{"formula": "ordered In0.5Al0.5Se0.25S0.75", "sg": "Cm", "xc": "r²SCAN", "remark": "doubtful: the cell and its end members may not have kept one structure", "excess enthalpy over a mechanical mixture of C2/m InAlS2 and C2/m InAlSe2 [meV/atom]": 6.088}
{"formula": "InAlSeS", "sg": "Cm", "xc": "LDA", "remark": "doubtful: it includes the strain energy of another functional's geometry", "excess enthalpy over a mechanical mixture of C2/m InAlS2 and C2/m InAlSe2 [meV/atom]": 5.946}